Calculated properties

Within r2SCAN meta-GGA, SrMg4Ir2 (space group P42/mnm) (remark: metallic, and in good metals electrons carry most of the heat) is found to have a K/μ of 2.34, a longitudinal wave velocity of 4.08 km s⁻¹, a transverse wave speed c_T of 2.13 km s⁻¹, a mean sound speed of 2.38 km s⁻¹, a θ_D of 259 K and a minimum phonon thermal conductivity of 0.62 W/m·K.
Within r2SCAN+rVV10, cubic La3PI3 (space group I4132, cubic) is found to have an elastic stiffness C11 of 92.4 GPa, an elastic stiffness C12 of 12.0 GPa and an elastic stiffness C44 of 13.3 GPa.
monoclinic Cr3La2Si4 (space group P21/c, monoclinic) was studied in r2SCAN meta-GGA, where its maximum spin moment within an atomic sphere equals 2.98 μB and its energy change from the most favourable altermagnetic order to the most favourable competing order equals -110 meV per magnetic atom.
Within r2SCAN meta-GGA, orthorhombic Al2GaAg3 (space group Pmmn, orthorhombic) is found to have a formation energy from the elements of -0.02 eV atom⁻¹.
tetragonal Sn2Pt7MgP2 (space group I4/mmm, tetragonal) was studied in r2SCAN meta-GGA, where its ω_p equals 4.34 eV, its rms electron group velocity at E_F equals 5.21 ×10⁵ m/s, its product of electrical resistivity ρ and carrier mean free path λ equals 16.0 ×10⁻¹⁶ Ω m², its lowest Drude plasma frequency equals 3.25 eV, its maximum plasma energy ħω_p equals 4.80 eV and its ρλ product along the best axis equals 13.6 ×10⁻¹⁶ Ω m².
tetragonal Ga7PtSr2 (space group P-4m2, tetragonal) was studied in r2SCAN meta-GGA, where its mean Bader basin volume V_Bader of Sr equals 18.8 Å^3, its mean Bader basin volume V_Bader of Pt equals 26.2 Å^3 and its mean Bader basin volume V_Bader of Ga equals 20.1 Å^3.
monoclinic Rb6I5Br (space group C2/m, monoclinic) was studied in r2SCAN+rVV10 shifted to the HSE06 gap, where its direct absorption onset at α = 1 μm⁻¹ equals 4.94 eV, its theoretical absorption edge offset above E_g equals 0.02 eV, its direct absorption onset at α = 10 μm⁻¹ equals 5.86 eV, its optical absorption coefficient for vertical transitions at a wavelength of 589 nm equals 0.00 per μm and its maximum theoretical PV efficiency for a 0.5-micrometer-thick absorber (direct absorption only) equals 0.0 %.
tetragonal Al3CuMn2 (space group P4/mmm, tetragonal) was studied in r2SCAN meta-GGA, where its number of electrons in occupied 3d states per Mn atom equals 5.8, its centroid of the occupied Mn 3d PDOS (E_F = 0) equals -2.39 eV, its number of electrons in occupied 3d states per Cu atom equals 9.7, its centroid of the occupied Cu 3d PDOS (E_F = 0) equals -4.21 eV, its number of electrons in occupied 3p states per Al atom equals 2.5 and its centroid of the occupied Al 3p PDOS (E_F = 0) equals -4.04 eV.